At the r2SCAN level, V_La⁰ in tetragonal calcium lanthanum silicide (CaLa2Si2) (space group P4/mbm, no. 127) (supercell of 30 atoms) shows an electronic density of states near the Fermi level (within about 0.4 eV) of 0.577 states/eV per atom.

At the TM level, Cu substituting for Pd in PdPtNi2Ge2 (space group P4mm) (1 in 4) shows an electronic density of states near the Fermi level (within about 0.4 eV) of 0.298 states/eV per atom.

At the SevenNet-0 (machine-learned potential) level, the (101) surface plane of tetragonal beryllium silver iodide (BeAg2I4) (space group I-42m, no. 121) (11.2-Å-thick slab) shows a surface energy of 0.0 J m-2.

At the optB88-vdW level, HfAg3 (space group P4/nmm) (remark: doubtful: it includes the strain energy of another functional's geometry) shows a formation energy per atom of 0.0 eV atom⁻¹.

According to HISS, the (100) surface plane of tetragonal calcium aluminum selenide (CaAl2Se4) (space group I422, no. 97) (11.2-Å-thick slab) has a calculated band gap of 4.1 eV.

At the r2SCAN+rVV10 level, the (10-10) surface plane of trigonal BaMnP2S8 (space group P-3, no. 147) (10.0-Å-thick slab) shows a maximum atom-resolved spin moment of 3.497 μB.

According to PBEsol, monoclinic Co4Pd3Mn2 intermetallic (space group C2/m, no. 12) has a lattice parameter along the a axis of 11.22 Å, a b lattice parameter of 3.614 Å, a lattice parameter c of 5.892 Å, a ρ_calc of 9.763 g/cm³, an average nearest-neighbor distance ⟨dNN⟩ of 2.499 Å and a cell angle beta (conventional cell) of 108.8 deg.

According to HSE06, cubic CsLiSeO4 (space group F-43m, no. 216) has a V/N of 19 Å^3/atom.

At the r2SCAN level, the (11-20) surface plane of rhombohedral MgScPd4Sn2 intermetallic (space group R-3m, no. 166) (9.1-Å-thick slab) shows a vacuum work function of 4.1 eV.

According to PET-OMat-S (machine-learned potential), Cu substituting for Ni in L12 Ni3Sn (space group Pm-3m) (1 in 24) has a substitution energy E_sub of 0.2 eV.

According to PET-MAD-S 1.6 (machine-learned potential), Nb5Pd4Au (space group P4/mmm) has a formation energy per atom of -0.3 eV atom⁻¹.

According to MACE-MPA-0 (machine-learned potential), hexagonal LaGdCd6 intermetallic (space group P-6m2, no. 187) has a mixing energy relative to GdCd3 and LaCd3 in the P63/mmc structure of 5.396 meV per atom.

According to HSE06, the (11-20) surface plane of rhombohedral potassium gadolinium telluride (KGdTe2) (space group R-3m, no. 166) (8.9-Å-thick slab) has an electron affinity (EA) of 2.9 eV.

At the PBEsol level, Ag_Zn⁰ in rhombohedral LaAg2Zn intermetallic (space group R-3m, no. 166) (32-site supercell, all Δμ = 0 relative to the elemental phases) shows a ΔEf of 0.2 eV.

According to PET-OMat-S (machine-learned potential), cubic BaBi3 intermetallic (space group Pm-3m, no. 221) has a formation energy per atom of -0.4 eV atom⁻¹.

At the WC level, the (110) surface plane of L21-TiNi2Al (4.1-Å-thick slab) (remark: doubtful: it includes the strain energy of another functional's geometry) shows a surface energy of 2.0 J m-2.